Calculated properties

Task: estimate the r2SCAN result for C_O-Si_Hf in ordered Hf0.5Zr0.5O2 [No. 7] (polar orthorhombic phase, alternating Hf/Zr (001) layers, charge state -2, O site coordinated by 2 Hf (2.13–2.25 Å) and 2 Zr (2.13–2.26 Å)).
Answer: Bader charge of O (one atom 1.9 Å from the defect's centre) -1.47 e, Bader charge of O (one atom 2.3 Å from the defect's centre) -1.51 e, Bader charge of O (one atom 2.4 Å from the defect's centre) -1.51 e, Bader charge of Zr (one atom 2.5 Å from the defect's centre) 2.52 e, Bader charge of O (one atom 2.6 Å from the defect's centre) -1.27 e and Bader charge of O (one atom 2.8 Å from the defect's centre) -1.26 e

Task: estimate the r2SCAN result for an O atom (bonded to 2 Ti at 1.92 to 2.09 Å and 1 Zr at 2.03 Å; 2.5 Å from the defect's centre; 1.8 Å into the amorphous ZrO2 from the electrode's outer plane) at interstitial O (1.7 Å into the amorphous ZrO2 from the electrode's outer plane) in a stack of amorphous ZrO2 between TiN(001) electrodes with 5.2 more O per nm² (remark: one small model of the interface; includes a wider rearrangement of the stack; atoms move off their sites).
Answer: Bader charge of O (ground state) -1.19 e and gain of electrons on the atom with a core hole (in the bands within about 1 eV of the Fermi level) -0.01

Q: What does r²SCAN on r²SCAN+rVV10 geometries give for a surface O atom (bonded to Si, and to Si of the adsorbate; accepting an H bond from O; 0.2 Å below the adsorbate-free surface's top heavy atom) beside the adsorbed product of the step O-H* + SiMe3(NMe2) → O-SiMe3* + HNMe2 on α-quartz SiO2(10-10) with 7.6 vicinal silanols per nm² (adsorbed at an areal density of 0.76/nm²) (remark: the product may have lower forms)?
A: The Bader charge of O (ground state) is -1.62 e and the Bader charge of O (with the core hole, counting its charge) is -0.93 e.

Q: What does r2SCAN give for Zn_Al-H_i in sapphire (Al2O3) (charge 0, atom: O with 1 H at 0.99 Å, 3 Al at 1.88 to 2.11 Å and 1 Zn at 2.40 Å, 1.0 Å from the defect)?
A: The Bader charge of O (ground state) is -1.54 e and the change in the Bader charge of O (from the perfect crystal) is 0.14 e.

Q: What does r²SCAN on r²SCAN+rVV10 geometries give for an O atom (in C5H7O; bonded to C, and to Si of the surface) of reacted acetylacetone (enol) (split into C5H7O (on Si) and OH (on Si)) on bare Si(100) slab with p(2×2) dimer buckling (adsorbed at an areal density of 0.85/nm²) (remark: other products may be lower; less sure, as electrons probably drifted into a level that the hole pulls down)?
A: The Bader charge of O (with the core hole, counting its charge) is -0.85 e and the adsorbate's gain of Bader electrons with the core hole (which overstates the charge transfer) is 0.46.

Task: estimate the r²SCAN on r²SCAN+rVV10 geometries result for an O atom (in ClMoO2; bonded to Mo; accepting an H bond from O; one of 2 alike) of the adsorbed product of the step O-H* + MoO2Cl2 → O-MoO2Cl* + HCl on InGaZnO4 (amorphous, 6.9 surface OH per nm²) (adsorbed at an areal density of 0.86/nm²) (remark: one small patch, and a learned potential made the glass; the surface is metastable, as it has a lower form; the product may have lower forms; less sure, as electrons probably drifted into a level that the hole pulls down).
Answer: Bader charge of O (with the core hole, counting its charge) -0.57 e and adsorbate's gain of Bader electrons with the core hole (which overstates the charge transfer) 0.36

Q: What does r²SCAN on r²SCAN+rVV10 geometries give for a surface O atom (bonded to 3 Mg, and to Mo of the adsorbate; level with the adsorbate-free surface's top heavy atom) beside the adsorbed product of the step O-H* + MoO2Cl2 → O-MoO2Cl* + HCl on hydroxylated MgO(111), with 13.1 bridging OH per nm² (coverage 1.09 per nm²) (remark: the product may have lower forms)?
A: The Bader charge of O (ground state) is -1.27 e and the Bader charge of O (with the core hole, counting its charge) is -0.79 e.

Task: estimate the r2SCAN result for Ir_i in monoclinic HfO2 (charge +1, atom: O with 1 Ir at 2.06 Å and 3 Hf at 2.11 to 2.24 Å, 2.1 Å from the defect).
Answer: Bader charge of O (ground state) -1.22 e and change in the Bader charge of O (from the perfect crystal) 0.07 e

Q: What does r²SCAN on r²SCAN+rVV10 geometries give for a surface O atom (bonded to Zr, and to Zr of the adsorbate; accepting an H bond from O; 0.4 Å above the adsorbate-free surface's top heavy atom) beside the adsorbed product of the step O-Zr(NMe2)3* + H2O → O-Zr(NMe2)2(OH)* + HNMe2 (earlier: Zr(NMe2)4 binds at O-H and loses NMe2 as HNMe2) on hydroxylated m-ZrO2(-111) at a bridging OH coverage of 4.5 nm⁻² (adsorbed at an areal density of 0.75/nm²) (remark: the product may have lower forms)?
A: The Bader charge of O (ground state) is -1.24 e and the Bader charge of O (with the core hole, counting its charge) is -0.76 e.

Q: What does r2SCAN give for an O atom (bonded to 3 Al at 1.75 to 1.88 Å; 3.6 Å into the amorphous Al2O3 from the electrode's outer plane) in a stack of TiN(001)/a-Al2O3/TiN(001) stack with 5.2 extra O atoms per nm² (remark: one small model of the interface; the stack has a lower, rebuilt form)?
A: The Bader charge of O (ground state) is -1.70 e and the gain of electrons on the atom with a core hole (in the bands within about 1 eV of the Fermi level) is 0.00.

Q: What does r2SCAN give for Sn_In-O_i in cubic In2O3 (charge +1, on the In site with 6 O at 2.13 to 2.23 Å, atom: O with 1 O at 1.49 Å, 1 Sn at 2.02 Å and 1 In at 2.22 Å, part of the defect)?
A: The Bader charge of O (ground state) is -0.71 e and the change in the Bader charge of O (from the perfect crystal) is 0.58 e.

Q: What does r2SCAN give for V_O in rutile GeO2 [No. 136] (charge 0, atom: O with 3 Ge at 1.81 to 1.89 Å, 3.9 Å from the defect) (remark: the vacancy's electrons may be shared out unevenly)?
A: The Bader charge of O (ground state) is -1.31 e and the change in the Bader charge of O (from the perfect crystal) is -0.02 e.

Task: estimate the r²SCAN on r²SCAN+rVV10 geometries result for a surface O atom (bonded to Ti, and to Si of the adsorbate; accepting an H bond from O; 0.1 Å above the adsorbate-free surface's top heavy atom) beside the adsorbed product of the step O-H* + SiMe3(NMe2) → O-SiMe3* + HNMe2 on hydroxylated (001) surface of anatase TiO2 with 4.7 terminal OH groups per nm² (adsorbed at an areal density of 0.78/nm²) (remark: the real surface's full reconstruction is left out; the product may have lower forms).
Answer: Bader charge of O (ground state) -1.37 e and Bader charge of O (with the core hole, counting its charge) -0.83 e

Task: estimate the r2SCAN result for O_i in titanium silicide (TiSi) [No. 62] (ground-state configuration, O adjacent to 1 Si and 3 Ti).
Answer: Bader charge of O -1.56 e and Bader volume of O 9.7 Å³

Q: What does r2SCAN give for Al_Sn in rutile SnO2 [No. 136] (net charge -1 e)?
A: The Bader charge of O (mean over 6 atoms 2.0 Å from the defect's centre) is -1.36 e, the Bader charge of Sn (mean over 2 atoms 3.1 Å from the defect's centre) is 2.56 e, the Bader charge of O (mean over 4 atoms 3.6 Å from the defect's centre) is -1.29 e and the Bader charge of Sn (mean over 3 atoms 3.7 Å from the defect's centre) is 2.56 e.

Task: estimate the r²SCAN on r²SCAN+rVV10 geometries result for an O atom (bonded to C and Rh; one of 6 alike) of gaseous tris(acetylacetonato)rhodium (Rh(acac)3) (single molecule in vacuum).
Answer: Bader charge of O (ground state) -1.10 e and Bader charge of O (with the core hole, counting its charge) -0.69 e

Task: estimate the r²SCAN on r²SCAN+rVV10 geometries result for an O atom (in C2H3O2; bonded to C, and to Ga of the surface; one of 2 alike) of reacted acetic acid (split into C2H3O2 (on Ga) and H (on O)) on clean β-Ga2O3(010) surface (adsorbed at an areal density of 0.73/nm²) (remark: the surface is metastable, as it has a lower form; other products may be lower).
Answer: Bader charge of O (ground state) -1.24 e, Bader charge of O (with the core hole, counting its charge) -0.72 e, adsorbate's gain of Bader electrons with the core hole (which overstates the charge transfer) 0.21 and range of the initial-state O 1s shifts over the like atoms (highest less lowest) 0.32 eV

Task: estimate the r2SCAN result for Na_Cu in cuprite Cu2O (charge 0, atom: O with 3 Cu at 1.81 Å and 1 Na at 2.10 Å, 2.1 Å from the defect).
Answer: Bader charge of O (ground state) -1.14 e and change in the Bader charge of O (from the perfect crystal) -0.04 e

Task: estimate the r²SCAN on r²SCAN+rVV10 geometries result for an O atom (bonded to C, and to Si of the surface) of intact adsorbed butanal on a-Si3N4 with 4.3 NH2/nm² and 4.3 NH/nm² (adsorbed at an areal density of 0.86/nm²) (remark: one small patch, and a learned potential made the glass; the surface is metastable, as it has a lower form; at best metastable, as a reacted form is lower).
Answer: Bader charge of O (ground state) -1.33 e, Bader charge of O (with the core hole, counting its charge) -0.77 e and adsorbate's gain of Bader electrons with the core hole (which overstates the charge transfer) 0.29

Task: estimate the r²SCAN on r²SCAN+rVV10 geometries result for an O atom (bonded to C, and to Ru of the surface; one of 3 alike) of intact adsorbed W(CO)6 on Ru(0001) slab with an ordered (2×2) overlayer of O adatoms in threefold hcp positions (¼ monolayer) (adsorbed at an areal density of 0.99/nm²) (remark: at best metastable, as a reacted form is lower).
Answer: Bader charge of O (ground state) -1.11 e, Bader charge of O (with the core hole, counting its charge) -0.74 e and adsorbate's gain of Bader electrons with the core hole (which overstates the charge transfer) 0.86

Task: estimate the r²SCAN on r²SCAN+rVV10 geometries result for an O atom (in ClMoO2; bonded to Mo; one of 2 alike) of the adsorbed product of the step Si-H* + MoO2Cl2 → Si-MoO2Cl* + HCl on fully H-covered 4H-SiC(0001) (one adatom on each surface Si site) (adsorbed at an areal density of 1.02/nm²) (remark: the product may have lower forms; less sure, as electrons probably drifted into a level that the hole pulls down).
Answer: Bader charge of O (with the core hole, counting its charge) -0.52 e and adsorbate's gain of Bader electrons with the core hole (which overstates the charge transfer) 0.45

Q: What does r2SCAN give for Ag_Zn-Zn_i in zinc oxide (ZnO) (charge +1, atom: O with 4 Zn at 1.94 to 2.31 Å and 1 Ag at 2.12 Å, 2.1 Å from the defect)?
A: The Bader charge of O (ground state) is -1.22 e and the change in the Bader charge of O (from the perfect crystal) is 0.05 e.

Task: estimate the r²SCAN on r²SCAN+rVV10 geometries result for an O atom (bonded to H and Si, and to Ru of the surface) of intact adsorbed SiMe3(OH) on bare RuAl(110) surface (adsorbed at an areal density of 1.00/nm²).
Answer: Bader charge of O (ground state) -1.44 e, Bader charge of O (with the core hole, counting its charge) -0.98 e and adsorbate's gain of Bader electrons with the core hole (which overstates the charge transfer) 0.42

Q: What does r2SCAN give for O_i in cubic Y2O3 (net charge -2 e)?
A: The Bader charge of O (one atom 0.0 Å from the defect's centre) is -1.40 e, the Bader charge of Y (mean over 4 atoms 2.2 Å from the defect's centre) is 2.21 e, the Bader charge of O (mean over 3 atoms 2.6 Å from the defect's centre) is -1.44 e, the Bader charge of O (mean over 3 atoms 2.7 Å from the defect's centre) is -1.45 e, the Bader charge of O (mean over 3 atoms 3.7 Å from the defect's centre) is -1.47 e and the Bader charge of O (mean over 2 atoms 4.1 Å from the defect's centre) is -1.47 e.

Q: What does r²SCAN on r²SCAN+rVV10 geometries give for an O atom (bonded to P) of gaseous phosphoryl chloride (POCl3) (single molecule in vacuum)?
A: The Bader charge of O (ground state) is -1.37 e and the Bader charge of O (with the core hole, counting its charge) is -0.77 e.

Q: What does r2SCAN give for one O atom captured by the C monovacancy in tungsten carbide (WC) [No. 187] (O coordination: 6 W + 8 C)?
A: The Bader charge of O is -1.24 e and the Bader volume of O is 8.6 Å³.

Task: estimate the r²SCAN on r²SCAN+rVV10 geometries result for an O atom (in CO; bonded to C; one of 2 alike) of reacted CoCp(CO)2 (split into C5H5Co (on Ir) and 2 × CO (on Ir)) on clean Ir(111) (adsorbed at an areal density of 0.98/nm²) (remark: other products may be lower).
Answer: Bader charge of O (ground state) -1.13 e, Bader charge of O (with the core hole, counting its charge) -0.71 e and adsorbate's gain of Bader electrons with the core hole (which overstates the charge transfer) 0.98

Task: estimate the r2SCAN result for Zn_La in hexagonal La2O3 (net charge -1 e).
Answer: Bader charge of O (mean over 3 atoms 2.0 Å from the defect's centre) -1.36 e, Bader charge of O (one atom 2.1 Å from the defect's centre) -1.36 e, Bader charge of La (mean over 3 atoms 3.3 Å from the defect's centre) 2.08 e, Bader charge of O (mean over 3 atoms 3.5 Å from the defect's centre) -1.42 e, Bader charge of La (mean over 5 atoms 3.9 Å from the defect's centre) 2.10 e and Bader charge of O (mean over 2 atoms 4.6 Å from the defect's centre, the lower in value of 2 sorts there) -1.44 e